First-principles data

Formula	Space group	Case	Theory	Remark	Result
CuAu-ordered Ga2SbAs	-	(110) biaxial strain, ε = +1.6%	LDA	-	atomic volume 25.6 Å³ per atom
Co2GaAl	No. 123	(110)-plane biaxial strain: +2%, cell clamped out of plane	PBE+SOC	-	average DOS within approximately ±0.2 eV of the Fermi level 0.575 states/eV per atom; mean Fermi speed 2.422 10⁵ m/s
Na4RuIrO6	No. 5	-	PBE	-	atomic volume 11.6 Å³ per atom
LuNbO4	P2/c	+0.75% biaxial strain in the (001) plane	HSE06@PBE	-	computed band gap 5.45 eV
CoAgInSb	No. 31	-	PBE	-	ρ 8.222 g/cm³; average nearest-neighbor distance 2.632 Å; unit cell dimension a 3.148 Å; b lattice parameter 7.322 Å; lattice parameter c 7.069 Å; average distance from the In site to its 6 nearest neighbors 2.848 Å
WMoS3Te	P3m1	+3% biaxial strain in the (0001) plane	PBE+D3(BJ)	-	strain along the (0001) plane normal -1.044 %
anti-Ruddlesden-Popper Sr4Sb2O	No. 139	-	PBEsol	-	E_form -1.62 eV per atom
SiGe7	Pmm2	-	GFN1-xTB (tight binding)	doubtful: the gap is so narrow that the bands may be crossed or inverted	computed band gap 0.10 eV